DFT results

1. MgSiO$_3$ (magnesium metasilicate) in C2/m, no. 12, (100) surface, slab thickness = 15.6 Å: HSE06@PBE EA 3.02 eV
2. beta-gallium oxide: r²SCAN (remark: doubtful: it includes the strain energy of another functional's geometry) ΔE$_f$ -2.04 eV/atom [observed: formation enthalpy -1083.5 kJ/mol (298 K)]